Computed values

With PBE0-D3(BJ) on r2SCAN+rVV10 geometries, we obtain for the reaction P=O + H2 → P(H)-OH of one molecule with one P=O bond in borophosphosilicate glass (Si28B6P4O75, B:P:Si = 3:2:14) (at one representative 1.45 Å bond, attacked P with P–O bond lengths of 1.45, 1.57, 1.57 and 1.58 Å, double-bonded O bound to 1 P) (remark: the glass is a bond-switching model) a computed band gap Eg at Γ of the pristine host (no molecule present) of 7.81 eV, a computed Eg(Γ) of the cell in the reactant complex of 7.86 eV, a computed Γ-point band gap of the cell at the transition state of 6.05 eV and a computed Γ-point electronic gap of the cell in the reaction's final state of 7.71 eV. Calculations on K migration by the vacancy mechanism in Ti5Si3 (space group P63/mcm) (on Ti's site, paired with a vacancy of Ti, rich limits set by the pure elements or spontaneous vacancies, ignoring other compounds) with PBEsol on r2SCAN geometries (remark: the same calculation in r2SCAN missed its lab check; diffusion in real samples may be far faster) yield an activation energy of diffusion with equilibrium vacancies, Ti-rich of 5.36 eV and an activation energy of diffusion with equilibrium vacancies, Si-rich of 4.02 eV.